Computed values

* PtCoTi2Si2 in R3m, #160: DFT-LDA (remark: doubtful: it includes the strain energy of another functional's geometry) ΔHf -0.54 eV atom⁻¹